First-principles data

Calculations on Ag12 Gd1 Ni1 (Fm-3c) with PBE+U yield a calculated E_CBM − E_VBM over the mesh k-points only (may exceed the true Eg, taken as 0 if below 0.1 eV) of 0.00 eV. With r²SCAN, we obtain for F5 K1 Mn1 Na1 (C2/m) a calculated E_CBM − E_VBM over the mesh k-points only (may exceed the true Eg, taken as 0 if below 0.1 eV) of 0.22 eV. Calculations on Bi1 Mg2 O6 V1 (Cmcm) with r²SCAN yield a calculated E_CBM − E_VBM over the mesh k-points only (may exceed the true Eg, taken as 0 if below 0.1 eV) of 3.47 eV. Calculations on As2 Li2 Ni1 O7 (Imma) with PBE+U yield a calculated E_CBM − E_VBM over the mesh k-points only (may exceed the true Eg, taken as 0 if below 0.1 eV) of 2.79 eV.